DFT results

| Formula | Symmetry | System | Method | z_max − z_min of the non-H nuclei in the slab [Å] | Minimum interatomic distance excluding H atoms [Å] |
|---|---|---|---|---|---|
| (110)-oriented zinc blende Si₀.₅Ge₀.₅ surface | F-43m | 5.9 Å film with H-terminated surfaces | GGA-PBEsol | 3.876 | 2.390 |
| (110)-oriented 3C-SiC surface | - | 9.2 Å film with H-terminated surfaces | GGA-PBEsol | 7.678 | 1.868 |
| (10-10)-oriented ordered Sn₀.₅Ge₀.₅ surface | P-3m1 | 3.7 Å film with H-terminated surfaces | GGA-PBEsol | 1.267 | 2.503 |
| gray tin (Sn) | - | (001) surface plane, 16.3 Å film with H-terminated surfaces | GGA-PBEsol | 14.57 | 2.808 |
| (111)-oriented Ge surface | - | 10.0 Å film with H-terminated surfaces | GGA-PBE | 7.354 | 2.479 |
| (100)-oriented ordered Si₀.₅Sn₀.₅ surface | Pmm2 | 14.9 Å film with H-terminated surfaces | GGA-PBE | 13.20 | 2.360 |
| (110)-oriented Si surface | - | 9.6 Å film with H-terminated surfaces | GGA-PBEsol | 7.644 | 2.341 |
| (101)-oriented bct C surface | I4/mmm | 6.5 Å film with H-terminated surfaces | DFT-LDA | 5.046 | 1.497 |